Computed values

r2SCAN on r2SCAN+rVV10 geometries predicts that a C atom (in C5H5N; bonded to H, N and C, and to Si of the surface) of reacted pyridine (inserted into a surface Si-Si bond) on dimerized Si(100) (2×1) with a monolayer of F, one on each dimer atom (surface coverage 0.85 nm⁻²) (remark: other products may be lower) has a Q_Bader of C (ground state) of -0.23 e, a C Bader charge (core-hole state, incl. hole charge) of -1.02 e and an adsorbate Bader electron gain in the core-hole state (overstates charge transfer) of 0.41.
r2SCAN on r2SCAN+rVV10 geometries predicts that a C atom (bonded to 2 C and N) of intact adsorbed aniline on clean (0001) surface of β-Si₃N₄ (surface coverage 0.67 nm⁻²) (remark: the surface is metastable, as it has a lower form) has a Q_Bader of C (ground state) of 0.07 e, a C Bader charge (core-hole state, incl. hole charge) of -0.90 e and an adsorbate Bader electron gain in the core-hole state (overstates charge transfer) of 0.40.
r2SCAN on r2SCAN+rVV10 geometries predicts that a C atom (in C4F6; bonded to 2 C and F) of reacted hexafluorobutadiene (turned into C5H3F6 (with CH3 from the slab, on Si)) on α-cristobalite SiO2(101) with 2.4 OSiMe3 and 2.4 OH per nm² (coverage 0.61 per nm²) (remark: one of several forms of this termination; other products may be lower) has a Q_Bader of C (ground state) of 0.79 e, a C Bader charge (core-hole state, incl. hole charge) of -0.48 e and an adsorbate Bader electron gain in the core-hole state (overstates charge transfer) of 0.20.
r2SCAN on r2SCAN+rVV10 geometries gives a C atom (in C2H5; bonded to 3 H and C) of reacted ZnEt2 (split into C2H5Zn (on Ir) and C2H5 (on Ir)) on Ir(111) with one fcc-bound O atom per four top-layer Ir atoms (2×2 periodicity) (surface coverage 0.98 nm⁻²) (remark: other products may be lower) a Q_Bader of C (ground state) of -0.01 e, a C Bader charge (core-hole state, incl. hole charge) of -1.13 e and an adsorbate Bader electron gain in the core-hole state (overstates charge transfer) of 0.51.
r2SCAN on r2SCAN+rVV10 geometries predicts that a C atom (bonded to 3 H and Si; C-Si 1.88 Å) of intact adsorbed SiMe2(NMe2)2 on bare α-Al2O3(0001) (coverage 0.73 per nm²) (remark: at best metastable, as a reacted form is lower) has a Q_Bader of C (ground state) of -0.71 e, a C Bader charge (core-hole state, incl. hole charge) of -1.37 e and an adsorbate Bader electron gain in the core-hole state (overstates charge transfer) of 0.10.
r2SCAN on r2SCAN+rVV10 geometries gives a C atom (bonded to 2 H, C and S) of intact adsorbed EtSH on bare Mo(110) surface (surface coverage 0.89 nm⁻²) (remark: at best metastable, as a reacted form is lower) a Q_Bader of C (ground state) of -0.07 e, a C Bader charge (core-hole state, incl. hole charge) of -1.08 e and an adsorbate Bader electron gain in the core-hole state (overstates charge transfer) of 0.70.
r2SCAN on r2SCAN+rVV10 geometries predicts that a C atom (in C14H17Ru; bonded to 3 H and C; one of 2 alike) of reacted Ru(EtCp)2 (split into C14H17Ru (on Al and Ru) and H (on Ru)) on clean RuAl(110) slab (surface coverage 1.00 nm⁻²) (remark: other products may be lower) has a Q_Bader of C (ground state) of -0.03 e and a full span of initial-state C 1s XPS shifts within the set of like atoms (highest − lowest) of 0.31 eV.
r2SCAN on r2SCAN+rVV10 geometries predicts that a C atom (bonded to 2 H, N and C; C-N 1.46 Å, C-C 1.51 Å; one of 2 alike) of intact adsorbed NEt3 on (2×2)-O_hcp/Ru(0001) at θ_O = 0.25 (surface coverage 0.99 nm⁻²) has a Q_Bader of C (ground state) of 0.32 e, a C Bader charge (core-hole state, incl. hole charge) of -0.73 e and an adsorbate Bader electron gain in the core-hole state (overstates charge transfer) of 0.40.
r2SCAN on r2SCAN+rVV10 geometries predicts that a C atom (bonded to 2 H, O and C) of intact adsorbed SiMe3(OEt) on bare TiN(100) (coverage 0.86 per nm²) (remark: the hole is probably overscreened in this small cell) has a C Bader charge (core-hole state, incl. hole charge) of -0.61 e and an adsorbate Bader electron gain in the core-hole state (overstates charge transfer) of 0.58.
r2SCAN on r2SCAN+rVV10 geometries predicts that a C atom (in C11H13Hf; bonded to 3 H and Hf) of the adsorbed product of the step O-H* + HfCp2Me2 → O-Hf(C5H5)2Me* + CH4 on hydroxylated (1̄11) surface of monoclinic HfO₂ with 2.3 terminal and 2.3 bridging OH groups per nm² (surface coverage 0.76 nm⁻²) (remark: the product may have lower forms) has a Q_Bader of C (ground state) of -0.45 e, a C Bader charge (core-hole state, incl. hole charge) of -1.25 e and an adsorbate Bader electron gain in the core-hole state (overstates charge transfer) of 0.15.
r2SCAN on r2SCAN+rVV10 geometries gives a C atom (bonded to 3 H and C) of intact adsorbed EtSH on bare Rh(111) surface (surface coverage 1.01 nm⁻²) (remark: at best metastable, as a reacted form is lower; the hole is probably overscreened in this small cell) a C Bader charge (core-hole state, incl. hole charge) of -1.10 e and an adsorbate Bader electron gain in the core-hole state (overstates charge transfer) of 0.49.
r2SCAN on r2SCAN+rVV10 geometries predicts that a C atom (bonded to 3 H and N; one of 2 alike) of intact adsorbed SiMe3(NMe2) on bare, unpassivated amorphous InGaZnO₄ (surface coverage 0.86 nm⁻²) (remark: one small patch, and a learned potential made the glass) has a Q_Bader of C (ground state) of 0.30 e, a C Bader charge (core-hole state, incl. hole charge) of -0.81 e and an adsorbate Bader electron gain in the core-hole state (overstates charge transfer) of 0.14.